DFT results

clean W(110) surface, ZrCl4 adsorbed on a full inhibitor layer of aniline (bound by aniline → C6H6N* + ½ H2; 2.7 per nm²), 1.48 nm² periodic slab model; optB88-vdW//r2SCAN+rVV10 (remark: not checked against measurements); non-dissociative adsorption energy (negative if bound) -0.80 eV